Within rVV10, Cd3GeI8 (R-3m) (+1% biaxial strain in the (0001) plane, other dimensions held) is found to have a computed VBM–CBM gap of 1.57 eV.

Within r2SCAN+SOC, In5P2As2Sb (R3m) is found to have a computed VBM–CBM gap of 0.00 eV.